Computed values

Au impurity in the Σ5 (001) twist GB of bcc Mo, substituted for the most compressed Mo atom, one solute atom per 0.99 nm² of grain boundary | r2SCAN meta-GGA (remark: this method missed its lab check) | energy of the segregated solute minus that of the solute on a substitutional site in bulk Mo: -0.79 eV